Computed values

compound  symmetry  case  functional  result
Sn₃Mn₂O₈  C2/m, no. 12  -  rigid-ion Morse (force field)  compression modulus 108 GPa
Sb₂AsS₂  C2/m, no. 12  free-standing 2D crystal, 2-layer stack  HISS+SOC  computed direct band gap 1.529 eV